Calculated properties

| Compound | Symmetry | Case | Method | Remark | Result |
|---|---|---|---|---|---|
| AsGaNa | C2/m | - | M06-SX | - | computed energy gap 0.80 eV |
| CdF6SrZn | P312 | +2% (0001) biaxial strain, out-of-plane dimension fixed | DFT (r2SCAN) | - | minimum optical phonon frequency ω_min at the Γ point (imaginary modes negative) 71.15 cm⁻¹; direction-averaged optical dielectric constant 2.184; n∞ (orientational average) 1.478; birefringence (ne − no) -0.045 |
| CuPd5 | P4/mmm | - | MACE-MPA-0 (machine-learned potential) | without LO-TO splitting | highest-frequency Γ mode without LO–TO splitting 202 cm⁻¹ |
| ReSn4 | Fmmm | lattice fixed to that of MnSn4 | PET-OMat-S (machine-learned potential) | - | maximum zone-centre vibrational frequency of the computational cell 190.1 cm⁻¹ |
| F5PdRb2 | P4/mmm | -1.2% biaxial strain parallel to (100) | DFT-PBEsol | - | cell volume per atom 18.9 A^3/atom |
| Mg2Pt | I4/mcm | - | DFT (r2SCAN) | - | e-ph resistivity at 300 K (I ∥ ab) 8.456 μΩ cm; phonon-limited resistivity along the c axis at 300 K 14.83 μΩ cm; dimensionless electron–phonon coupling λel-ph 0.191; electronic mean free path at T = 300 K 18.83 nm |
| As2H2O6Zr | P-3m1 | - | r2SCAN+D3(BJ) | without LO-TO splitting | highest-frequency Γ mode without LO–TO splitting 2303 cm⁻¹ |
| Al4CoIrNi2 | Pmmm | - | optB88-vdW | - | cell volume per atom 12.4 A^3/atom |